ordered Ba₀.₅Ca₀.₅SnO₃(100) surface (Pmn2₁, No. 31) (O-terminated, with O and 2 Sn beneath, from the bulk band edges) was studied in r2SCAN, where its valence band maximum below the vacuum level equals 6.29 eV.

Within r²SCAN with HSE06 band edges, an O vacancy defect in pseudowollastonite-type BaGeO₃ (C2/c, No. 15) (site 8f at 0.22 0.41 0.39) (remark: further charges may be stable) is found to have a zero-phonon line energy E_ZPL for capture of an electron by the defect with charge +1 of 3.39 eV, a relaxation energy for electron capture in charge state +1 of 1.26 eV, an average phonon energy for electron capture in charge state +1 of 58 meV, a lower limit of the Huang-Rhys parameter for electron capture at q = +1 of 22.0, a classical ΔE_b for nonradiative electron capture at charge +1 of 0.89 eV and an emission maximum assuming radiative electron capture by a center of charge +1 of 2.12 eV.

Within HSE06, a Cl-for-O substitution in Zr₃Ba₄O₁₀ (I4/mmm, No. 139) (site 4e at 0 0 0.21) (remark: further charges may be stable) is found to have a (+/0) CTL above the VBM of 4.69 eV and a (+/0) CTL below the CBM of 0.00 eV.

Within HSE06, NiFeTi₂Sb₂(011̄2) surface (R3m, No. 160) (terminated by 2 Ti, with FeNi beneath, from the bulk band edges) is found to have a CBM depth below vacuum of 2.76 eV.

A Cd-on-Zn antisite defect in ZnCd₂Se₃ (Imm2, No. 44) (in the growth that favours it most) was studied in r²SCAN+rVV10 with HSE06 band edges, where its midgap formation energy equals 0.02 eV.

orthorhombic NbEuO₃(011) surface (terminated by half a plane of Nb, with O beneath) was studied in r2SCAN, where its surface energy γ equals 1.46 J m⁻².

Within r2SCAN, VTa₃O₈(201̄) surface (Cm, No. 8) (V-terminated, with O beneath) is found to have a vacuum work function of 3.49 eV.

Y₂CaSe₂S₂(101̄) surface (P2/m, No. 10) (terminated by half a plane of YS₂, with Se beneath, from the bulk band edges) was studied in HSE06, where its valence band maximum below the vacuum level equals 6.55 eV.

ordered Sr₀.₅Ca₁.₅Sn(001) surface (Pmc2₁, No. 26) (Ca-terminated, with Ca and Sn beneath, from the bulk band edges) was studied in HSE06, where its valence band maximum below the vacuum level equals 2.70 eV.

Within r²SCAN+rVV10 with HSE06 band edges, I vacancy in TmOI (P4/nmm) (in the growth that favours it most) is found to have a midgap formation energy of -0.18 eV.

Within r2SCAN, FeTaP(001) surface (Pnma, No. 62) (Fe-terminated, with P beneath) is found to have a displacement of surface iron atoms away from the middle of the slab of -0.23 angstrom.

Within r2SCAN, Fe/V site exchange in GaVFe₂ (Fm3̄m, No. 225) (charge: 0) is found to have an energy required to interchange two atoms on nearby lattice sites of 0.73 eV.